DFT results

[PBEsol] thallium iodide, (110)-cut slab, about 15 Å thick, with rubidium in place of the outermost thallium: ionization potential = 4.73 eV
[PBE] scandium oxide in R-3, (11-20) face, 10.7 Å thick film: ionization potential = 6.29 eV
[r2SCAN] ZnCd₂Se₂Te in P3m1, (11-20) face, 8.8 Å thick film: ionization potential = 5.81 eV
[LDA] hexagonal gallium telluride in P6₃/mmc, 2D slab, 1-layer: ionization potential = 5.53 eV; vs experiment: GaTe (C2/m): ionisation energy 4.95 eV
[PBEsol] ScInN₂ in I4₁/amd, (001) face, 9.1 Å thick film: ionization potential = 3.85 eV
[PBE] GaAlN2 in P3m1, (11-20) surface, 7.9 Å film: ionization potential = 5.70 eV
[r2SCAN] InGaAsSb in R3m, (11-20) face, 6.5 Å thick film: ionization potential = 4.99 eV
[SCAN] BiSbSe₂Te in R3m, 2D slab, 3L: ionization potential = 5.40 eV